With DFT (r2SCAN), we obtain for Yb$_2$Eu$_2$Bi$_2$O in I4/mmm (biaxial ε$_∥$ = +4.5%, (001) plane) (remark: 4f moments left out) a degree of spin polarisation around E$_F$ of 98.84 % and a highest spin magnetic moment among all atomic sites of 6.573 μB.
Calculations on ErRu₂GaC (erbium ruthenium gallium carbide) in Cmcm with HSE12s yield a degree of spin polarisation around E$_F$ of -2.77 % and a highest spin magnetic moment among all atomic sites of 3.036 μB.
Calculations on Y$_2$FeAu in P4/mmm with hybrid DFT (HSE06) yield a degree of spin polarisation around E$_F$ of 21.97 %.
With mBEEF, we obtain for FeRu$_5$Si$_4$ in P4/mmm (remark: not the ground state) a degree of spin polarisation around E$_F$ of -4.40 % and a highest spin magnetic moment among all atomic sites of 3.299 μB.
With DFT-PBEsol, we obtain for RbPrSe2 in R-3m (+2.4% biaxial strain in the (10-10) plane, other dimensions held) a degree of spin polarisation around E$_F$ of 100 %, a highest spin magnetic moment among all atomic sites of 1.953 μB and a ⟨σ$_∥$⟩ (tension positive) of 1.692 GPa.
With HISS, we obtain for GdCoPb$_5$ in P4/mmm ((001) in-plane biaxial strain of +2%, no out-of-plane cell relaxation) (remark: doubtful) a degree of spin polarisation around E$_F$ of 5.18 %.
Calculations on Sr$_2$Ni$_4$Si$_3$ in I-4m2 with DFT (r2SCAN) yield a degree of spin polarisation around E$_F$ of -11.95 % and a highest spin magnetic moment among all atomic sites of 0.485 μB.
With DFT-PBEsol, we obtain for KPrS2 in R-3m (+1.6% biaxial strain in the (0001) plane, other dimensions held) a degree of spin polarisation around E$_F$ of 100 % and a highest spin magnetic moment among all atomic sites of 1.913 μB.
With DFT (r2SCAN), we obtain for Ni$_5$AuIn$_2$ in I4/mmm (remark: doubtful) a degree of spin polarisation around E$_F$ of -59.99 %.
With DFT (r2SCAN), we obtain for Cs₂RhCl₅ (cesium rhodium chloride) in P4/mmm (remark: doubtful) a degree of spin polarisation around E$_F$ of -43.45 %.
Calculations on CuV$_3$O$_8$ in C2/m ((010) in-plane biaxial strain of +1%, no out-of-plane cell relaxation) with DFT (r2SCAN) yield a degree of spin polarisation around E$_F$ of 16.42 %, a highest spin magnetic moment among all atomic sites of 0.780 μB and a ⟨σ$_∥$⟩ (tension positive) of 1.199 GPa.
Calculations on EuPd$_5$ in P6/mmm with DFT-PBEsol yield a degree of spin polarisation around E$_F$ of 67.09 % and a highest spin magnetic moment among all atomic sites of 6.404 μB.
With DFT (LDA), we obtain for Fe$_3$Sn$_2$Ge in P6/mmm (↑↑ spin arrangement) (remark: doubtful) a degree of spin polarisation around E$_F$ of -40.08 %.
With WC, we obtain for Y$_2$Co$_3$RuGe$_4$ in P-4m2 a degree of spin polarisation around E$_F$ of 22.49 % and a highest spin magnetic moment among all atomic sites of 0.437 μB.
Calculations on Eu2Zn7Al in P-4m2 (+2% uniaxial strain along [110], other dimensions held) with DFT (r2SCAN) yield a degree of spin polarisation around E$_F$ of 47.05 %, a highest spin magnetic moment among all atomic sites of 6.847 μB, a strain energy per atom of 2.111 meV/atom and a tension-positive uniaxial stress of 1.742 GPa.
Calculations on MoReS3Se in P3m1 with rev-vdW-DF2 yield a degree of spin polarisation around E$_F$ of 9.88 % and a highest spin magnetic moment among all atomic sites of 0.351 μB.